Q: What does PET-MAD-S 1.6 (machine-learned potential) give for monoclinic AuTlI4 (C2/m) (at 1 gigapascals)?
A: The mean atomic volume is 38.3 Å3/atom.

Q: What does PET-OMat-S (machine-learned potential) give for Sc5GaTe4 (I4/m) (at 1 GPa)?
A: The mean atomic volume is 24.6 Å3/atom.

Q: What does PET-MAD-S 1.6 (machine-learned potential) give for triclinic Ag5Sn2 (P-1) (-1.6% (010) biaxial strain)?
A: The mean atomic volume is 19.3 Å3/atom.

Q: What does DFT (LDA) give for AuSi4Sb2 (C2/m) (-2% biaxial strain in the (001) plane)?
A: The mean atomic volume is 20.2 Å3/atom.